At the transition-state theory on ωB97M-V//r2SCAN+rVV10 level, the reaction C2H5O* → C2H4 + O* + H* at a full inhibitor layer of ethanol (bound by EtOH + OH* → C2H5O* + H2O; 4.5 per nm²) on hydroxylated monoclinic ZrO$_2$($\bar{1}$11) facet bearing 4.5 bridging OH groups per square nanometer (supercell area of 1.33 nm²) (remark: r2SCAN+rVV10 missed its lab check on layers' densities and losses) shows an Arrhenius activation energy of the forward reaction at 250 °C of 1.73 eV, a log10 of the forward rate constant in s⁻¹ at 250 °C of -3.8, a log10 k$_r$ (reverse reaction, k$_r$ in s⁻¹) at 250 °C of 3.6, an Arrhenius activation energy for desorption of the gaseous product at 250 °C of 0.31 eV and a log10[k$_{des}$(product) (s⁻¹)] at 250 °C of 12.6.